Computed values

| formula | system | method | remark | electron-impact total ionization cross section (TICS) at 50 eV [Å²] | electron-impact total ionization cross section (TICS) at 70 eV [Å²] | electron-impact total ionization cross section (TICS) at 100 eV [Å²] | electron-impact total ionization cross section (TICS) at 200 eV [Å²] | electron-impact total ionization cross section (TICS) at 500 eV [Å²] | electron-impact total ionization cross section (TICS) at 1000 eV [Å²] |
|---|---|---|---|---|---|---|---|---|---|
| gaseous SrH2 | name: strontium dihydride | binary-encounter-Bethe (BEB) theory on G0W0 levels//ωB97X-D3(BJ) | not checked against measurements | 7.03 | 6.36 | 5.44 | 3.62 | 1.86 | 1.07 |
| gaseous Co(acac)(C4H6) | name: (acetylacetonato)(butadiene)cobalt | binary-encounter-Bethe (BEB) theory on G0W0 levels//ωB97X-D3(BJ) | not checked against measurements; spin-contaminated | 28.1 | 30.3 | 30.2 | 25.0 | 15.3 | 9.48 |
| gaseous SiMe2(OiPr) | name: isopropoxodimethylsilicon | binary-encounter-Bethe (BEB) theory on G0W0 levels//ωB97X-D3(BJ) | not checked against measurements | 19.4 | 20.4 | 19.8 | 15.5 | 9.03 | 5.45 |
| gaseous HfCp(NMe2)2 | name: (cyclopentadienyl)bis(dimethylamido)hafnium | binary-encounter-Bethe (BEB) theory on G0W0 levels//ωB97X-D3(BJ) | not checked against measurements | 34.6 | 35.9 | 34.5 | 27.0 | 15.6 | 9.44 |